* the reaction Ir(MeCp)(cod)* → Ir(cyclo[CCH2CH2CHCHCH2CH2CH])(MeCp)* + H* on Ir(100), cod: 1,5-cyclooctadiene: r2SCAN+rVV10//rev-vdW-DF2 (remark: the same calculation in rev-vdW-DF2 missed its lab check) activation barrier from the adsorbed reactant 0.58 eV, energy of the transition state relative to the gas-phase reactant -1.52 eV
* elementary step Al(Me-amd)(ads) → Al(ads) + Me-amd(ads) on Al/Ru-terminated RuAl(110), Me-amd: N,N'-dimethylacetamidinate: RPBE//rev-vdW-DF2 (remark: DFT didn't follow the whole path) activation barrier from the adsorbed reactant 1.87 eV
* Mo(PF₃)₆* → Mo(PF₃)₅* + PF₃* on silicon-terminated tetragonal MoSi₂(112) with 3.6 preadsorbed I/nm², 1.65 nm² of surface per periodic cell: RPBE//rev-vdW-DF2 (remark: the surface itself rearranges; only an estimate, as no saddle converged; the reactant is unbound in this method, so this means little) activation barrier from the adsorbed reactant 5.26 eV
* the reaction CH3N(CH2)CH3* → CH3N(CH2)CH2* + H* on Al/Cu-terminated θ-CuAl2(101): RPBE//rev-vdW-DF2 activation barrier from the adsorbed reactant 0.97 eV